amorphous-phase InGaZnO₄, O atom (bonded to 3 In; 3.15 Å from the defect) at interstitial H (charge -1; as H on metal; nearest metals Zn at 1.7 Å, Zn at 1.7 Å, Ga at 2.2 Å, In at 2.8 Å and In at 3.0 Å) by DFT (r2SCAN) (remark: not checked against measurements; a learned potential made the glass; usually not the lowest form at this charge; without the cell's charged background, about 0.2 eV higher per unit of positive charge; with the core hole its sign may differ) => O 1s binding energy shift without final-state effects, relative to the O average in the defect-free film -0.36 eV, initial-state O 1s core-level binding energy shift relative to the same atom in the defect-free structure -0.13 eV